DFT results

monoclinic HfO2, Ir(i) center, charge +3, atom: Hf with 7 O at 2.03 to 2.29 Å and 1 Ir at 2.60 Å, 2.6 Å from the defect by r2SCAN ΔSCF (remark: such values missed their lab check, which had only other elements; the frozen core may make Hf's shifts 10 to 20% too large) → ΔBE(Hf 4f) vs. defect-free bulk 0.46 eV, Hf 4f BE shift due to initial-state effects, relative to the perfect lattice 0.58 eV, final-state contribution to the Hf 4f core-level shift relative to the perfect crystal -0.12 eV
the reaction BHOH* → BOH* + H* on Mo(111) by RPBE//rev-vdW-DF2 → activation energy from the adsorbed reactant 0.24 eV
4H-SiC, (Vac(Si)–O(C)) defect complex, 4H polytype, charge +1, spin 3/2, on the hexagonal site of C and the quasi-cubic site of Si, about Cs symmetry, nucleus: Si with 4 C at 1.84 to 1.89 Å, 1.84 Å from the atom with the most spin, mean of 3 alike by r2SCAN on HSE06 geometries (remark: a state with opposed spins is lower; not HSE06's ground state; the isotropic part lacks core polarization) → ²⁹Si isotropic hyperfine coupling constant 11.4 MHz, ²⁹Si anisotropic hyperfine parameter b (with A∥ = a + 2b) 0.08 MHz
wurtzite AlN with Mg on 8.33% of the cation sites and V on 4.17% of the cation sites, stress-free, one quasi-random Al42Mg4V2N48 cell by GGA-PBEsol (remark: the same calculation in r2SCAN+rVV10 missed its lab check) → in-plane optical dielectric constant (perpendicular to c) 4.92, ε_∞ parallel to c 5.21
monoclinic ZrO2, carbon diffusing interstitially, path: the lowest for long-range travel within one plane, charge -2 by DD-r2SCAN (remark: not checked against measurements) → activation barrier for hopping 2.03 eV, ΔV_m (> 0 if the migration barrier rises under compression) -0.8 Å³, strain derivative of the migration barrier for biaxial strain in the (001) plane (tensile positive) -140 meV/%, slope of the hopping barrier versus tensile strain for uniaxial loading along [100] -49 meV/%
amorphous InGaZnO4, O atom (bonded to 1 In, 1 Ga and 2 Zn; 2.83 Å from the defect) at an O vacancy holding two H (charge +2; as one H on metal and a hydroxyl; the missing O was bonded to 3 In and 1 Zn; nearest metals In at 2.0 Å, In at 2.3 Å, In at 2.4 Å, Zn at 2.4 Å and Zn at 3.0 Å) by r²SCAN (remark: not checked against measurements; a learned potential made the glass; without the cell's charged background, about 0.2 eV higher per unit of positive charge; with the core hole its sign may differ) → initial-state O 1s core-level shift (CLS) from the mean O binding energy in the defect-free film 0.41 eV, ΔE_B(O 1s, initial state) with respect to the same site in the defect-free cell 0.20 eV
gaseous InHF2, name: difluorohydridoindium by ωB97M-V//ωB97X-D3(BJ) (remark: not checked against measurements) → first vertical ionization energy 12.75 eV, adiabatic ionization energy (AIE) including structural rearrangement of the cation 8.92 eV, EA_vert 0.16 eV, adiabatic electron affinity (AEA) 1.50 eV, anion vertical electron detachment energy (VEDE) 2.54 eV
a parallel bilayer of WS2 sliding from AbA BcB to AbA CaC stacking, at +1% biaxial strain, sites lettered from the bottom, anions in capitals by r2SCAN+rVV10 (remark: this method missed its lab check) → domain wall width w_shear (FK model) 4.36 nm